At the r2SCAN level, anhydrite-type sodium perchlorate shows an optical dielectric constant of 2.17, a lattice contribution to the static dielectric constant of 2.70, an optical refractive index of 1.47, a birefringence of 0.015, a reflectance in the transparent region below the gap of 0.037 and a clamped-ion polarisability of 5.31 Å³ per formula unit. In the lab, it shows a refractive index of 1.4617 (orthorhombic, at 589 nm) and a size of the birefringence of 0.012.